DFT results

When the reaction Mo(C6H6)(CO)3(g) + 3/4 CH3CH(CH3)OH(g) → Mo(s) + 5/4 C6H6(g) + 3/4 CH3C(CH3)O(g) + 3/2 CO2(g) is calculated with RPBE//rev-vdW-DF2 (remark: this method missed its lab check, putting depositions too far uphill), the electronic reaction energy is -1.05 eV, the reaction free energy with each gas at 1 bar (200 °C) is -2.15 eV, the reaction free energy with each gas at 1 bar (300 °C) is -2.37 eV and the reaction free energy with each gas at 1 bar (400 °C) is -2.58 eV. When the reaction Ru(cymene)(chd)(g) + 43 O3(g) → Ru(s) + 16 CO2(g) + 43 O2(g) + 11 H2O(g) (chd: 1,3-cyclohexadiene, cymene: p-cymene) is calculated with rev-vdW-DF2 (remark: this method missed its lab check, putting depositions too far uphill), the electronic reaction energy is -144.87 eV, the reaction free energy with each gas at 1 bar (200 °C) is -162.34 eV, the reaction free energy with each gas at 1 bar (300 °C) is -166.13 eV and the reaction free energy with each gas at 1 bar (400 °C) is -169.82 eV.